Simulation summary

At the rev-vdW-DF2 level, SiIOCH<sub>3</sub> adsorbed on the Si-terminated HfSi(210) surface (b < c < a) shows a shortest bond from adsorbate O to surface Hf of 2.27 Å, a shortest bond from adsorbate Si to surface Hf of 2.58 Å, a shortest bond from adsorbate I to surface Hf of 3.00 Å, a C-H bond length within the adsorbate of 1.10 Å, a C-O bond length within the adsorbate of 1.44 Å and a O-Si bond length within the adsorbate of 1.75 Å.

At the DD-PBE0 on HSE06 geometries level, the W–H complex (W<sub>Hf</sub>–H<sub>i</sub>) in m-HfO<sub>2</sub> (charge -1, spin 1, about C1 symmetry, nucleus: W with 1 H at 1.64 Å and 7 O at 2.01 to 2.67 Å, part of the defect and with the most spin) (remark: transition-metal guests' couplings missed their lab check; much of the isotropic part may be the PAW potential's error; the PAW potential made test molecules' isotropic parts too large; the orbital term is left out, and may be large; the isotropic part lacks core polarization) shows an isotropic ¹⁸³W hyperfine coupling a of -181 MHz.

At the GGA-PBEsol level, the band of the rock of CH3 bonded to Si (mixed with the rock of CH3 bonded to Mo and Si; the lower in wavenumber of 2 such; one mode per cell) at the reacting site before the step F* + SiMe3* → SiMe3F (earlier: SiMe3F dissociates at its bond to F) on pristine Mo(110) slab (1.1 nm² surface cell) (remark: such values missed their lab check in r2SCAN+rVV10) shows a harmonic wavenumber of 696 cm-1.

At the ωB97M-V/SMD//B3LYP-D4 level, the second transition state in the aqueous cleavage of the Ge-O bond of GeH(SiH3)2-OH (a cluster model of SiGe) by OH⁻ (3 further explicit waters, etchant at 1 mol/L, associative path; at this point: Ge-O breaks and H transfer) shows a Ge-O Wiberg bond order (bond to the leaving group) of 0.18, an intrinsic atomic orbital charge on the central Ge of 0.48 e and an intrinsic atomic orbital charge on the leaving O of -0.88 e.

According to r2SCAN ΔSCF on r2SCAN+rVV10 geometries, a Cl atom (in Cl2Hf; bonded to Hf; accepting an H bond from O; one of 2 alike) of the adsorbed product of the step O-HfCl3* + H → O-HfCl2* + HCl (earlier: HfCl4 binds at O-H and loses Cl as HCl) on hydroxylated α-cristobalite SiO<sub>2</sub>(101) (single silanols, 4.9 OH/nm²) (adsorbed at an areal density of 0.61/nm²) (remark: its lab check passed, but had no case like this; the product may have lower forms) has a core-level Cl 2p3/2 binding energy (from the vacuum level of the adsorbate-free surface, calibrated to one measured line) of 204.34 eV.

At the r2SCAN+rVV10//rev-vdW-DF2 level, SiH2I2 adsorbed on Ru/Si-terminated CsCl-type RuSi(110) precovered with 14.4 Si per nm² (0.97 nm² cell) (remark: the same calculation in rev-vdW-DF2 missed its lab check on clean surfaces) shows an adsorption energy (negative if bound) of -0.54 eV.

According to TASK, an N vacancy close to the Si<sub>3</sub>N<sub>4</sub>/GaN interface for the two polar orientations of GaN (Si<sub>3</sub>N<sub>4</sub>/GaN interface 1, gallium-polar (0001) orientation of the GaN, 1.4 Å into the GaN) (remark: one site in one model; a metastable level in HSE06; the defect moves or rebonds away from this site; the same calculation in HSE06 missed its lab check) has a transition level above valence band of GaN (0/-1) of 1.76 eV.

At the RPBE//rev-vdW-DF2 level, the reaction Si(CH3)3(OCH(CH2N(CH3)2)(CH3))* → dmap* + Si(CH3)3* on Ni(111) (dmap: 1-dimethylamino-2-propoxide) shows an energy of the transition state relative to the gas-phase reactant of 2.64 eV.

At the r2SCAN on HSE06 geometries level, the Ga–vacancy complex (GaSi–VSi) in zincblende SiGe (an ordered alloy, charge 0, spin 1/2, about C1 symmetry, nucleus: Ge with 3 Si at 2.42 to 2.51 Å, 3.71 Å from the atom with the most spin) shows a net spin on the atom (in its Voronoi cell) of 0.030 electrons.

According to GGA-PBEsol, an individual ruthenium adatom on a two-monolayer pseudomorphic silver film on Pt(111) (remark: the same calculation in r2SCAN+rVV10 missed its lab check on metal adatoms; the added element's arrangement is assumed) has an adsorption energy from the free atom (negative if bound) of -3.064 eV.

At the HISS level, Mo at the Ti position (MoTi) in tetragonal SrTiO<sub>3</sub> (spin-polarized, total moment 2 μB at charge state 0 and 3 μB at charge state -1) (remark: the carrier changes its orbital on the way; depends on the cell's size; may include a distortion of the host itself; from an extrapolated curve; such barriers missed their lab check, and real ones can be far lower) shows a classical capture barrier from the configuration-coordinate curves (hole capture at charge -1) of 1.72 eV.

According to r2SCAN ΔSCF on r2SCAN+rVV10 geometries, a surface Ga atom (bonded to 3 As, and to Si of the adsorbate; 0.2 Å below the adsorbate-free surface's top heavy atom) beside the adsorbed product of the step Si2Cl6 → SiCl3* + SiCl3* (SiCl3 = trichlorosilyl) on bare GaAs(110) (coverage 0.74 per nm²) (remark: its lab check passed, but had no case like this; the product may have lower forms) has a core-level Ga 2p3/2 binding-energy shift (relative to the substrate's own line) of 0.04 eV, an initial-state part of the Ga 2p3/2 shift (relative to the substrate's own line) of -0.06 eV and a final-state (screening) part of the Ga 2p3/2 shift (relative to the substrate's own line) of 0.10 eV.

According to DD-PBE0 on HSE06 geometries, Sb at the N position (SbN) in wurtzite AlN (charge +2, spin 1, about Cs symmetry, nucleus: Al with 4 N at 1.84 to 1.95 Å and 1 Al at 2.58 Å, 4.68 Å from the atom with the most spin, mean of 2 alike) has a net spin on the atom (in its Voronoi cell) of 0.011 electrons.

According to HSE06+D3(BJ)//r2SCAN+rVV10, the clean InP(110) surface with an adsorbed Ag_6 cluster (lowest-energy geometry found, no chemical reaction with the support) (remark: the same calculation in r2SCAN+rVV10 missed its lab check; includes a change of depth between the clusters; a larger cell may hold a lower, longer shape) has an energy to split into adsorbed clusters of 4 and 2 atoms of -0.33 eV.

At the rev-vdW-DF2 level, gaseous Er(C5H4SiMe3)3 (C5H4SiMe3 has SMILES C[Si](C)(C)c1cc[cH-]c1) (from the crystal with space group Pbca, 8 formula units per primitive cell, an ordered model of a disordered crystal) shows a dipole moment of 0.28 D and a mean Er-C bond length of 2.666 Å.

According to rev-vdW-DF2//r2SCAN+rVV10, the reaction Zr* + 4 F* + Htfac(g) → ZrF3(tfac)(g) + HF(g) (tfac = trifluoroacetylacetonate) at the added Zr atom (originally bonded to 6 F) on β-ZrF<sub>4</sub>(100) plus one ZrF<sub>4</sub> formula unit (1.54 nm² supercell) (remark: r2SCAN+rVV10 missed its lab check on which materials etch) has an overall reaction energy per atom removed of 1.33 eV.

According to r2SCAN+rVV10 on rescaled rev-vdW-DF2 geometries, subsurface F_i in CuAl<sub>2</sub>(001) (θ phase, Al termination) (1.4 F nm⁻², minimum-energy subsurface site no deeper than 2.15 Å) (remark: the same calculation in rev-vdW-DF2 missed its lab check on pure metals) has an absorption energy (F taken from gaseous HF minus ½ H2, negative if exothermic) of -0.36 eV.

At the r2SCAN+rVV10 level, the ligand transfer F* + AlCl(CH3)2 → Cl* + AlF(CH3)2, which hands Cl to a top Hf atom (originally bonded to 6 F) on HfF<sub>4</sub>(-111) (1.78 nm² supercell) (remark: this method missed its lab check on barriers; a higher saddle may lie on the way; a lower path may exist) shows an activation barrier (from the adsorbed state) of 0.13 eV, a transition-state energy (relative to the separated reactants) of -1.61 eV and a reverse barrier (from the adsorbed products) of 0.12 eV.

At the r2SCAN+rVV10 level, the polar Pca2₁ phase of HfO<sub>2</sub> with 12.5 cat.% Y and compensating vacancies on 3.12% of O sites ((001) film under 0% biaxial strain, one quasirandom Hf<sub>28</sub>Y<sub>4</sub>O<sub>62</sub> supercell, lowest of the unconstrained polarization-reversal paths found, 32 f.u. reversed) (remark: not checked against measurements; its saddle is one of uniform reversal) shows a switching barrier of 37.6 meV per formula unit.

According to PBEsol ΔSCF on r2SCAN+rVV10 geometries, a surface O atom (bonded to 3 Zn; 2.7 Å below the adsorbate-free surface's top heavy atom) beside intact adsorbed SiMe2(NMe2)2 on wurtzite ZnO(10-10) fluorinated to 11.9 F/nm² (adsorbed at an areal density of 0.75/nm²) (remark: its lab check passed, but had no case like this; the surface is metastable, as it has a lower form; a bond of the surface opens) has a core-level O 1s binding energy (from the vacuum level of the adsorbate-free surface, calibrated to one measured line) of 536.56 eV and a core-level O 1s binding-energy shift (relative to the substrate's own line) of -0.63 eV.

According to r2SCAN on HSE06 geometries, the B–Na complex (BMg–NaMg) in MgO (Fm-3m, No. 225) (charge +1, spin 1/2, about C1 symmetry, nucleus: O with 6 Mg at 2.10 to 2.17 Å, 2.68 Å from the atom with the most spin) has a quadrupole coupling eQVzz/h of ¹⁷O of -2.68 MHz and a net spin on the atom (in its Voronoi cell) of 0.148 electrons.

According to r²SCAN, Sn at the coincidence interface of Ru(0001) with O-terminated α-quartz SiO2(0001) (substituting on the most compressed Ru site, one solute atom per 0.82 nm², matched at 13:4 surface cells, rotated by 13.9°, SiO2 strained by -0.9% and -0.9%) (remark: not checked against measurements; an idealized interface, with no sites tried inside the SiO2) has a segregation energy from a substitutional site in bulk Ru (negative if bound) of -1.19 eV.

According to HSE06-D3(BJ)//r2SCAN+rVV10, the etch reaction GaF3(s) + 3 CF3COOH(g) → Ga(CF3COO)3(g) + 3 HF(g) of GaF<sub>3</sub> bulk (R-3c) (remark: only r2SCAN+rVV10 has a lab check's verdict) has an overall reaction energy per atom removed of 2.10 eV.

At the RPBE//rev-vdW-DF2 level, the reaction HCOOH* → CHOH* + O* on Rh(211) precovered with 1.7 (EtCp) per nm² (1.78 nm² cell) (remark: not checked against measurements) shows a reaction energy (each species adsorbed separately) of -0.30 eV.